With r2SCAN, we obtain for a neutral Ca-on-Ba antisite defect (next to 2 Ba, 8 Ca and 4 Sr) in Ba₅Sr₂Ca₅ (C2/m) (simulation box of 36 atoms) an average outward breathing displacement of the defect's nearest neighbours of -0.049 angstrom and a maximum atomic displacement in the host lattice of 0.104 angstrom.
With r2SCAN, we obtain for P replacing S (next to 3 Sn) in HfSn₃S₆Se₂ (C2/m) (sublattice concentration 1/12) a unit-cell edge length a of 12.87 angstrom, a lattice parameter b of 7.608 angstrom, a c of 7.368 angstrom, a mean distance between the dopant and its 3 nearest neighbours of 2.593 angstrom and a volume change per atom of 0.968 %.
With r2SCAN, we obtain for the (010) surface of CdZn4Se4Te (Imm2) (8.2 Å film) a CBM depth below vacuum of 3.71 eV.
With MACE-MPA-0 (machine-learned potential), we obtain for Cr substituting for Co in CoPt3 (Pm-3m) (1 in 8) a substitution energy E_sub of -0.75 eV.
With WC, we obtain for the (010) surface of Rh5Cu (C2/m) (3.8 Å film) (remark: doubtful: it includes the strain energy of another functional's geometry) a surface energy γ of 2.74 J m⁻².
Calculations on Ir replacing Ca in CaV₂O₅ (P2₁/m) (sublattice concentration 1/4) with PBE0-1/3 yield a calculated max. energy gap near E_F of 2.142 eV, a calculated highest occupied to lowest unoccupied eigenvalue gap of 2.142 eV, a cell spin magnetic moment of 1 Bohr magnetons and a maximum local spin moment of 1.033 Bohr magnetons.
Calculations on TlCdSbBr6 (P312) with r²SCAN+rVV10 yield an E_f of -1.04 eV atom⁻¹.
Calculations on La4Al3GaO12 (P-1) with r2SCAN yield an average high-frequency dielectric constant of 4.436 and a static refractive index n(0) averaged over directions of 2.106.
Calculations on a (11-20)-oriented surface of HfNi₂As₂ (P-3m1) (film thickness 7.9 Å) with r²SCAN+rVV10 yield an electronic DOS in a window of about ±0.2 eV centered on the Fermi energy of 0.577 states/eV per atom.
Calculations on Cu₂InAlTe₄ (I-4) with r2SCAN yield a calculated E_gap of 0.95 eV.
With LDA, we obtain for Cu₁₀Sn₃ (P6₃/m) an electronic DOS in a window of about ±0.4 eV centered on the Fermi energy of 0.225 states/eV per atom.
With PBEsol, we obtain for P replacing Te in TiCu₃Te₃Se (R3m) (sublattice concentration 1/12) an electronic DOS in a window of about ±0.4 eV centered on the Fermi energy of 0.625 states/eV per atom.
With PBEsol+DMFT, we obtain for Fe₆In₂B (P-62m) a calculated E_gap of 0.00 eV.
Calculations on In6As5Sb (C2) with r²SCAN0 yield a calculated max. energy gap near E_F of 1.220 eV and a calculated highest occupied to lowest unoccupied eigenvalue gap of 1.220 eV.
Calculations on a neutral Ir vacancy defect in Na₂LiIrCl₆ (R3) (simulation box of 40 atoms) with TM yield a cell spin magnetic moment of 3 Bohr magnetons and a maximum local spin moment of 0.499 Bohr magnetons.
Calculations on a (1 1 0)-oriented surface of SrPtO₃ (Cmcm) (film thickness 12.2 Å) with MACE-MPA-0 (machine-learned potential) yield a surface energy γ of 1.24 J m⁻².
With PBEsol, we obtain for V2AlN (P63/mmc) a volume per atom of 11.4 Å^3/atom.
With HSE06, we obtain for a (1 1 0)-oriented surface of AgCu₃ (P4/mmm) (film thickness 9.5 Å) a calculated E_gap of 0.00 eV.
Calculations on a (1 0 0)-oriented surface of Co₂Zn₂Ga (P4/mbm) (film thickness 11.8 Å) with AM05 yield a net spin moment of 0.14 μB per atom.
Calculations on Cs2SnPbSe6 (P1) with LDA (remark: doubtful: it includes the strain energy of another functional's geometry) yield an E_f of -0.56 eV atom⁻¹.
Calculations on a neutral Ca interstitial in Ca₃YIn₁₂ (P4/mmm) (32 atoms per supercell, pure elements as reference) with PBEsol (remark: doubtful) yield a formation energy E_f of 1.53 eV.
Calculations on Te substituting for Cu (site 2 of 2) in Cu3AsS4 (Pmn21) (1 in 12) with SOGGA (remark: doubtful: it includes the strain energy of another functional's geometry) yield a substitution energy E_sub of 2.32 eV.
With TM, we obtain for Sr replacing Ca in CaRuPd₂Ga₄ (R-3m) (sublattice concentration 1/4) an electronic DOS in a window of about ±0.4 eV centered on the Fermi energy of 0.409 states/eV per atom.
Calculations on a (1 0 0)-oriented surface of BaAu₂GaAl (I-4m2) (film thickness 4.5 Å) with r2SCAN yield a work function φ of 3.35 eV.
With r2SCAN, we obtain for SrPb₂SnO (P4/mmm) an E_f of -0.88 eV atom⁻¹.
Calculations on a neutral Cr vacancy defect in Cr₂Ru (Fd-3m) (supercell size: 24 atoms, chemical potential limit: Ru-rich) with PBEsol yield a formation energy E_f of 1.75 eV.
With HSE06, we obtain for Pt substituting for Hf in 1T-HfTe2 (P-3m1) (1 in 9) (remark: doubtful: the average over energy may be far from the value at the Fermi level itself, and can even change the other way) an electronic DOS in a window of about ±0.4 eV centered on the Fermi energy of 0.138 states/eV per atom.
Calculations on a (1 0 0)-oriented surface of Co₄Ni₈Cu (C2/m) (film thickness 3.9 Å) with r2SCAN yield an average nearest-neighbour interatomic distance of 2.325 angstrom, a separation of the film's two opposite outermost atomic planes of 3.186 angstrom and a smallest interatomic separation of 2.247 angstrom.
With r²SCAN+D3(BJ), we obtain for a neutral Pt vacancy defect in MgScPtCu (F-43m) (simulation box of 32 atoms) an electronic DOS in a window of about ±0.4 eV centered on the Fermi energy of 0.541 states/eV per atom.
Calculations on a neutral Sn vacancy defect in Sr₆SiSn₂ (P31m) (27 atoms per supercell, pure elements as reference) with LDA (remark: doubtful: it includes the strain energy of another functional's geometry) yield a formation energy E_f of 2.68 eV.
With HSE06, we obtain for a (0 1 0)-oriented surface of ordered Pt₃Ge₁.₅Si₀.₅ (Amm2) (film thickness 5.2 Å) (remark: doubtful: it includes the strain energy of another functional's geometry) a surface energy γ of 1.26 J m⁻².
Calculations on a (1 0 1)-oriented surface of NdCo₂As₂ (I4/mmm) (film thickness 3.7 Å) with PBEsol yield an electronic DOS in a window of about ±0.2 eV centered on the Fermi energy of 1.450 states/eV per atom, a degree of spin polarisation around E_F of -5.77 % and a maximum local spin moment of 3.044 Bohr magnetons.